First-principles data

cubic spinel CdCr<sub>2</sub>O<sub>4</sub>, Al incorporated on the Cd sublattice (Al<sub>Cd</sub>), substituted fraction x = 1/4 by SCAN (remark: doubtful: it includes the strain energy of another functional's geometry) → energy of substitution -2.30 eV